Simulation summary

| crystal | symmetry | system | method | remark | result |
|---|---|---|---|---|---|
| silicon (Si) | - | Al(Si)-C(i), net spin 0 μB at charge +1 and 1 μB at charge 0, in a metastable form at charge 0 | HISS | it has rearranged away from the named sites; the same atoms are lower as another defect; such values missed their lab check | full width at half maximum of the emission band at 0 K for electron capture at charge +1 0.10 eV; emission FWHM at 0 K for hole capture in charge state 0 0.09 eV |
| monoclinic hafnium oxide | P21/c, no. 14 | W(i), net spin 0 μB at charge +6 and 1 μB at charge +5 | HISS | an unsure charge correction; such values missed their lab check | full width at half maximum of the emission band at 0 K for electron capture at charge +6 0.53 eV |